Task: estimate the r2SCAN result for B4P2AsSb in P3m1.
Answer: ρ_calc 4.561 g cm⁻³, average distance from each atom to its closest neighbor 2.025 Å, lattice parameter a 3.368 Å, c-axis length 11.19 Å and mean distance between the boron site and the 4 closest atoms 2.076 Å

Q: What does rev-vdW-DF2 give for NTe in Cmcm?
A: The ρ_calc is 6.231 g cm⁻³, the lattice parameter a is 3.341 Å and the unit cell dimension b is 10.60 Å.

Task: estimate the r2SCAN result for Sc2PSbO8 in Cmmm.
Answer: ρ_calc 4.809 g cm⁻³, average distance from each atom to its closest neighbor 1.831 Å, lattice parameter a 6.416 Å, unit cell dimension b 6.692 Å, c-axis length 5.961 Å and mean distance between the phosphorus site and the 6 closest atoms 1.747 Å

Q: What does PBEsol give for LiTaS3 in Pnma?
A: The ρ_calc is 5.182 g cm⁻³, the average distance from each atom to its closest neighbor is 2.354 Å, the lattice parameter a is 6.007 Å, the unit cell dimension b is 10.92 Å, the c-axis length is 5.550 Å and the average distance from the S site to its first coordination shell is 2.442 Å.

Q: What does r2SCAN+D3(BJ) give for Zr2V2SSe7 in P3m1?
A: The ρ_calc is 5.331 g cm⁻³, the average distance from each atom to its closest neighbor is 2.587 Å, the lattice parameter a is 3.518 Å, the c-axis length is 25.26 Å and the mean distance between the zirconium site and the 6 closest atoms is 2.662 Å.

Task: estimate the PBEsol result for Mg4ZrNbFe2Rh8 in I4/mmm.
Answer: ρ_calc 8.649 g cm⁻³, average distance from each atom to its closest neighbor 2.643 Å, lattice parameter a 6.135 Å, c-axis length 12.41 Å and mean distance between the niobium site and the 8 closest atoms 2.666 Å

Task: estimate the r2SCAN result for Mo2NiCuAl6 in Amm2.
Answer: ρ_calc 5.638 g cm⁻³, average distance from each atom to its closest neighbor 2.578 Å, lattice parameter a 4.369 Å, unit cell dimension b 4.380 Å, c-axis length 14.65 Å and mean distance between the molybdenum site and the 14 closest atoms 2.798 Å

Q: What does r2SCAN give for Sc2MnNi in P4/mmm?
A: The ρ_calc is 4.893 g cm⁻³, the average distance from each atom to its closest neighbor is 2.785 Å, the lattice parameter a is 3.235 Å, the c-axis length is 6.601 Å and the mean distance between the manganese site and the 8 closest atoms is 2.898 Å.